Computed values

amorphous indium-gallium oxide (1:5 In:Ga), Ga atom (neighbours O at 1.82, 1.83 and 1.86 Å; H at 1.61 Å; nearest metal Ga at 3.02 Å; 1.61 Å from the defect) at an O vacancy holding one H (charge +1; as H on metal; the missing O was bonded to 1 In and 2 Ga; nearest metals Ga at 1.7 Å, In at 2.1 Å, Ga at 2.3 Å, Ga at 3.2 Å and Ga at 3.4 Å) | r2SCAN meta-GGA (remark: not checked against measurements; a learned potential made the glass; without the cell's charged background, about 0.2 eV higher per unit of positive charge; with the core hole its sign may differ) | ΔE_B(Ga 1s, initial state) with respect to the pristine-film Ga average: 0.71 eV | initial-state Ga 1s core-level binding energy shift relative to the same atom in the defect-free structure: 0.65 eV
In-Ga-Zn oxide (amorphous, 1:4:1 metal atomic ratio), Ga atom (bonded to 5 O; 3.70 Å from the defect) at interstitial H (charge +1; as a hydroxyl; nearest metals Ga at 2.4 Å, Zn at 2.5 Å, Ga at 3.1 Å, Ga at 3.2 Å and Ga at 3.3 Å) | r2SCAN meta-GGA (remark: not checked against measurements; a learned potential made the glass; includes a lasting rearrangement of the glass; without the cell's charged background, about 0.2 eV higher per unit of positive charge; with the core hole its sign may differ) | ΔE_B(Ga 1s, initial state) with respect to the pristine-film Ga average: 0.25 eV | initial-state Ga 1s core-level binding energy shift relative to the same atom in the defect-free structure: 0.00 eV
InGaZnO₄ (amorphous, low density, 5.53 g/cm³), Ga atom (bonded to 4 O; 2.91 Å from the defect) at an O vacancy with one H 2.7 Å away (charge -1; as H on metal; the missing O was bonded to 1 Ga and 2 Zn; the metals nearest to the vacant site are Ga at 1.4 Å, Zn at 1.8 Å, Ga at 2.9 Å, Zn at 3.4 Å and Ga at 3.7 Å) | r2SCAN meta-GGA (remark: not checked against measurements; a learned potential made the glass; metals trap two of the electrons, and in HSE06 such forms are almost never as stable as charge +1; without the cell's charged background, about 0.2 eV higher per unit of positive charge; with the core hole its sign may differ) | ΔE_B(Ga 1s, initial state) with respect to the pristine-film Ga average: -0.37 eV | initial-state Ga 1s core-level binding energy shift relative to the same atom in the defect-free structure: -0.24 eV
amorphous gallium-zinc oxide (2:1 Ga:Zn), Ga atom (bonded to 4 O; 3.51 Å from the defect) at an O vacancy holding two H (charge 0; as two H on metals; the missing O was bonded to 2 Ga and 2 Zn; nearest metals Zn at 1.7 Å, Ga at 2.0 Å, Ga at 2.2 Å, Zn at 2.4 Å and Zn at 3.5 Å) | r2SCAN meta-GGA (remark: not checked against measurements; a learned potential made the glass; with the core hole its sign may differ) | ΔE_B(Ga 1s, initial state) with respect to the pristine-film Ga average: 0.22 eV | initial-state Ga 1s core-level binding energy shift relative to the same atom in the defect-free structure: -0.09 eV
amorphous In-Ga oxide (In:Ga = 1:2), Ga atom (bonded to 6 O; 3.80 Å from the defect) at interstitial H (charge -1; as a hydroxyl; nearest metals Ga at 2.3 Å, Ga at 2.5 Å, Ga at 2.5 Å, Ga at 2.6 Å and In at 3.0 Å) | r2SCAN meta-GGA (remark: not checked against measurements; a learned potential made the glass; metals trap two of the electrons, and in HSE06 such forms are almost never as stable as charge +1; includes a lasting rearrangement of the glass; without the cell's charged background, about 0.2 eV higher per unit of positive charge; with the core hole its sign may differ) | ΔE_B(Ga 1s, initial state) with respect to the pristine-film Ga average: -0.46 eV | initial-state Ga 1s core-level binding energy shift relative to the same atom in the defect-free structure: -0.19 eV
amorphous indium-gallium oxide (1:1 In:Ga), Ga atom (bonded to 5 O; to 4 O without the defect; 3.20 Å from the defect) at an O vacancy (charge +2; the missing O was bonded to 1 In and 2 Ga; nearest metals Ga at 1.8 Å, In at 1.9 Å, Ga at 2.9 Å, Ga at 3.2 Å and In at 3.7 Å) | r2SCAN meta-GGA (remark: not checked against measurements; a learned potential made the glass; without the cell's charged background, about 0.2 eV higher per unit of positive charge; with the core hole its sign may differ) | ΔE_B(Ga 1s, initial state) with respect to the pristine-film Ga average: -0.06 eV | initial-state Ga 1s core-level binding energy shift relative to the same atom in the defect-free structure: -0.03 eV